FrBeF3 (Pnma); DFT-HSE06; calculated VBM–CBM gap: 8.2 eV
CoRuS4 (P2_1/c); DFT-HSE06; calculated VBM–CBM gap: 0.0 eV
Zr(PO4)F (C2/c); DFT-HSE06; calculated VBM–CBM gap: 6.1 eV
Cu2MgSnTe4 (I-4); DFT-HSE06; calculated VBM–CBM gap: 0.7 eV
NaV3O6 (P-1); DFT-HSE06; calculated VBM–CBM gap: 1.6 eV
Na7BiO6 (C2/m); DFT-r2SCAN; calculated VBM–CBM gap: 1.8 eV
Sr2BiFeO5 (Cmc2_1); r2SCAN+U; calculated VBM–CBM gap: 2.6 eV
Ti2PdCu (P4/mmm); DFT-r2SCAN; calculated VBM–CBM gap: 0.0 eV
NiPtTe4 (P2/m); DFT-HSE06; calculated VBM–CBM gap: 0.0 eV
HgSeCl (P-1); DFT-HSE06; calculated VBM–CBM gap: 1.4 eV
Na2CrZr2Se6 (C2/m); DFT-HSE06; calculated VBM–CBM gap: 0.9 eV
CaMgAgZn (F-43m); DFT-r2SCAN; calculated VBM–CBM gap: 0.0 eV